Computed values

Task: estimate the harmonic transition-state theory on RPBE//rev-vdW-DF2 result for the reaction SiH3CH3* → CH3* + SiH3* on Si-terminated CoSi2(111) precovered with 1.3 iPr-amd per nm² (1.49 nm² cell, iPr-amd: N,N'-diisopropylacetamidinate) (remark: the reactant is unbound in this method, so this means little).
Answer: decadic logarithm of the forward rate coefficient in s⁻¹ at 200 °C -19.3, decadic logarithm of the forward rate coefficient in s⁻¹ at 300 °C -14.2 and decadic logarithm of the forward rate coefficient in s⁻¹ at 400 °C -10.5